DFT results

cubic Cs$_{3}$AlF$_{6}$, -1% [111] uniaxial strain by RPBE -> strain-induced change in total energy 0.049 meV atom⁻¹, σ (uniaxial, tension positive) -0.094 GPa
TiVN$_{2}$ in Pmm2, No. 25, (010) plane strained biaxially by +2% by GGA-PBEsol -> average volume per atom 9.3 Å^3/atom
Ag$_{5}$CuGe$_{2}$ in Pm, No. 6 by GGA-PBEsol -> average volume per atom 16.1 Å^3/atom
RuCuAl$_{4}$ in P4/mmm, No. 123 by PET-OMAD-S (machine-learned potential) (remark: without LO-TO splitting) -> top zone-centre optical mode 392 cm^-1